We ran DFT-HSE06 on Sr_In in cubic AlIn3As4 [P-43m] (ordered alloy) and found that its distance from the Sr atom to its nearest neighbour, As (charge +1) is 2.91 Å, its displacement of the Sr atom from the lattice site (charge +1) is 0.82 Å, its distance from the Sr atom to its nearest neighbour, As (charge 0) is 2.89 Å and its displacement of the Sr atom from the lattice site (charge 0) is 0.51 Å. We ran DFT-r2SCAN on Sr_Ga in CuAu-ordered AlGaAs2 [P-4m2] (ordered alloy) and found that its distance from the Sr atom to its nearest neighbour, As (charge 0) is 2.86 Å, its displacement of the Sr atom from the lattice site (charge 0) is 0.43 Å, its distance from the Sr atom to its nearest neighbour, As (charge -1) is 2.88 Å and its displacement of the Sr atom from the lattice site (charge -1) is 0.48 Å.